{"compound": "dehydrated amorphous SiO2 surface exposing strained silicon atoms and bearing 1.4 free OH groups per square nanometer", "system": "C atom (in C5H7O2; bonded to O and 2 C; one of 2 alike) of reacted acetylacetone (enol) (split into C5H7O2 (on Si) and H (on O)), surface coverage 0.69 nm⁻²", "method": "r2SCAN on r2SCAN+rVV10 geometries", "remark": "one small patch, and a learned potential made the glass; the surface is metastable, as it has a lower form; other products may be lower", "ground-state Bader charge of C [e]": 0.73, "difference between the highest and lowest initial-state C 1s shifts of like atoms [eV]": 0.16}